Simulation summary

When Ti4N3 (C2/m, #12) is calculated with r²SCAN, the intrinsic London penetration depth from r²SCAN, with any correction for spin-orbit coupling is 62 nm, the coherence length ξ of the defect-free superconductor from r2SCAN, with any correction for spin-orbit interaction is 535 nm, the λ⟨ω²⟩ (r2SCAN, with any SOC correction) is 784 meV² and the Allen–Dynes logarithmic average frequency is 35.3 meV.